DFT results

a-Si$_{3}$N$_{4}$ with 4.3 NH$_{2}$/nm² and 4.3 NH/nm², reaction N-H* + Ru(EtCp)2 → N-Ru(EtCp)* + EtCpH (Ru(EtCp)2 = bis(ethylcyclopentadienyl)ruthenium), 1.16 nm² surface unit cell
functional: ωB97M-V//r2SCAN+rVV10
remark: not checked against measurements; its edge-sharing tetrahedra may be unusually reactive; one patch of a glass that a learned potential made; the slab has a lower form
reaction energy to the adsorbed products, relative to the separated reactants: 1.34 eV
reaction energy from the separated reactants to the separated products: 1.82 eV
gaseous product desorption energy: 0.48 eV

decomposition of surface-bound CH$_{3}$F to surface-bound CH$_{3}$ and fluorine adatom on Cu(111)
functional: RPBE//rev-vdW-DF2
remark: not checked against measurements
ΔE of reaction with adsorbates at infinite separation: 0.17 eV

the reaction HI* + F* → HF* + I* on Rh(111)
functional: r2SCAN+rVV10//rev-vdW-DF2
remark: not checked against measurements; the slab's lower magnetic state isn't used
ΔE of reaction with adsorbates at infinite separation: -1.80 eV

cyclo[C(CC)CCHCHCHCH]* fragmentation to cyclo[CCCHCHCHCH]* + C2* on the (111) surface of molybdenum
functional: optB88-vdW//rev-vdW-DF2
remark: not checked against measurements
ΔE of reaction with adsorbates at infinite separation: -0.38 eV

amorphous SiO$_{2}$ with 4.1 OH per 100 Å² of surface, reaction O-H* + HfCp(NMe2)3 → O-Hf(C5H5)(NMe2)2* + HNMe2 (HfCp(NMe2)3 = (cyclopentadienyl)tris(dimethylamido)hafnium) at a full inhibitor layer of 2,2,6,6-tetramethyl-3,5-heptanedione (enol) (bound by Hthd + OH* → C11H19O2* + H2O; 1.4 per nm²), less one molecule per cell,, 1.45 nm² surface unit cell
functional: r2SCAN+rVV10
remark: not checked against measurements; one patch of a glass that a learned potential made; the slab has a lower form
reaction energy to the adsorbed products, relative to the separated reactants: -1.80 eV
reaction energy from the separated reactants to the separated products: -1.61 eV

Si(100)-(2×1) with two H per dimer, one on each dimer atom, reaction HfCp2Cl2 → Hf(C5H5)2Cl* + Cl* (opening one of the surface's Si-Si bonds; HfCp2Cl2 = dichlorobis(cyclopentadienyl)hafnium), 1.18 nm² surface unit cell
functional: HSE06-D3(BJ)//r2SCAN+rVV10
remark: not checked against measurements
reaction energy to the adsorbed products, relative to the separated reactants: -0.16 eV

reaction Ti(CH3NCH2)(N(CH3)2)3* → Ti(N(CH3)2)3* + CH3NCH2* on Si-terminated C54-TiSi2(111)
functional: r2SCAN+rVV10//rev-vdW-DF2
remark: this method puts whole depositions too far uphill
ΔE of reaction with adsorbates at infinite separation: -0.65 eV

clean GaAs(001)-β2(2×4), strained by +3.0% in its plane, reaction 2 As (top layer) → As2(g) + a dimer vacancy (desorption of a group V dimer) at the two atoms of one dimer (bare As and bare As), top-dimer site, 2.71 nm² simulation cell
functional: r2SCAN+rVV10
remark: not checked against measurements; for the first to leave a perfect terrace
ΔE to the non-interacting products (reaction energy): 3.56 eV